DFT results

r2SCAN meta-GGA gives the point defect Hf_Nb⁰ in HfNbC2 [P4/mmm] (32-atom cell) a DOS near EF (about ±0.4 eV) of 0.241 states/eV per atom.